compound	space group	system	functional	calculated widest gap near the Fermi level [eV]	calculated gap between filled and empty levels [eV]
Al₃B₂P₅	R3m	-	vdW-DF-C09	0.829	0.829
Rb₃K₂CuSb₂	R3̄m	Ra on the Rb site (Ra_Rb) (next to 3 Cu, 4 K, 4 Rb and 3 Sb), 1 in 12	DFT-LDA	0.566	0.000